Simulation summary

formula, case, functional, remark, shortest bond length O-Zr [Å], longest bond length O-Zr [Å], bond length O-Si (to the adsorbate) [Å]
hydroxyl-covered monoclinic ZrO2(-111) with a bridging OH density of 4.5 × 10¹⁴ cm⁻², "surface O atom (bonded to 2 Zr, and to Si of the adsorbate; 0.3 Å below the adsorbate-free surface's top heavy atom) beside the adsorbed product of the step O-H* + SiMe3(NMe2) → O-SiMe3* + HNMe2, adsorption density 0.75 nm⁻²", r2SCAN+rVV10, the product may have lower forms, 2.19, 2.24, 1.65